DFT results

Calculations on a 2D sheet of CdZnCl4 (under an in-plane biaxial strain of +2.4%) with PBE yield a lowest optical phonon frequency at Γ (imaginary shown as negative) of 58.29 1/cm.

Calculations on SrPbO3 (space group I4/mcm) with MACE-MPA-0 (machine-learned potential) yield a lowest optical phonon frequency at Γ (imaginary shown as negative) of -121.1 1/cm.

With LDA, we obtain for Al2AsSb (space group R3m, No. 160) a lowest optical phonon frequency at Γ (imaginary shown as negative) of 58.99 1/cm.

With MACE-MPA-0 (machine-learned potential), we obtain for MgHgSeTe (space group R3m, No. 160) (-4.5% strain applied along the [1-100] axis) a lowest optical phonon frequency at Γ (imaginary shown as negative) of 34.90 1/cm.